Computed values

* wurtzite AlN, K substituting for Al, charge -1, spin 1/2, about Cs symmetry, nucleus: Al with 4 N at 1.88 to 1.91 Å, 3.19 Å from the atom with the most spin: HSE06 (remark: the isotropic part lacks core polarization) ²⁷Al isotropic hyperfine coupling constant 1.30 MHz, ²⁷Al dipolar hyperfine coupling b (A∥ = a_iso + 2b) 0.72 MHz